Calculations on CuGeAsTe (Pca21) with r2SCAN+rVV10 yield a density of 5.85 g/cm³, an energy above competing phases of 26 meV/atom and a cohesive energy of 3.49 eV/atom.
Calculations on MnNi$_{5}$ (Cmmm, no. 65) (double counting: fixed, kelvin: 600) with r2SCAN+DMFT at 600 K with a fixed double counting, paramagnetic yield a paramagnet's gap by DMFT of 0.0 eV, a paramagnet's largest lasting local moment along one axis by DMFT of 3.35 μB and a largest instantaneous local moment along one axis by DMFT of 3.56 μB.